Simulation summary

- Y2IrGe2 [P4/mbm]: r²SCAN (remark: elastically unstable) mass density 8.67 g/cm3
- PPdSr6 [C2/m]: r2SCAN+rVV10 mass density 3.15 g/cm3
- IrRhY2 [P4/mmm]: r²SCAN mass density 9.84 g/cm3
- Ag2CaF12 [P-4m2]: r2SCAN+rVV10 mass density 3.57 g/cm3
- C12H36Br2P4Tc [I-42m]: r2SCAN+rVV10 mass density 1.78 g/cm3
- Ba6Co7F26 [Cm]: r2SCAN+U mass density 5.19 g/cm3
- SnSb3(PO4)4 [Pm]: r²SCAN mass density 4.32 g/cm3
- Ni5Pt4Cu4 [I4/m]: r²SCAN mass density 13.6 g/cm3
- ScSnV [P4/nmm]: r²SCAN (remark: elastically unstable) mass density 5.77 g/cm3
- MgRh2Sb [Fm-3m]: r²SCAN mass density 9.30 g/cm3
- Bi2In6Pt [P-62m]: r2SCAN+rVV10 (remark: elastically unstable) mass density 9.21 g/cm3
- O6SbSn2 [P4_2/mnm]: r²SCAN mass density 6.67 g/cm3
- BaYbCo4O7 [Cc]: r2SCAN+U mass density 6.26 g/cm3, energy of formation including the spin-orbit interaction -1.979 eV atom⁻¹
- Mn4O8Sr [R-3m]: r2SCAN+U mass density 4.06 g/cm3
- AuCu3-type Ge3U [Pm-3m]: r²SCAN mass density 9.98 g/cm3 [experimental value: density 10.245 g/cm³ (Cu3Au type, X-ray)]
- Sr2FeHfO6 [C2/m]: r2SCAN+U mass density 6.67 g/cm3